Simulation summary

| crystal | space group | system | method | Lu solution enthalpy [eV] | enthalpy of dissolution per Lu atom at saturation [eV] | ΔV per Lu atom [Å³] |
|---|---|---|---|---|---|---|
| Hf3N | R-3c | dilute Lu solute | r²SCAN | 0.49 | 0.71 | 3.6 |